First-principles data

Ta$_4$Nb$_3$Ti [No. 123] / r²SCAN+rVV10 (remark: doubtful: it includes the strain energy of another functional's geometry) / energy of formation: 0.0 eV/atom
Sc$_3$AlO$_6$ [No. 164] / LDA (remark: doubtful: it includes the strain energy of another functional's geometry) / energy of formation: -3.5 eV/atom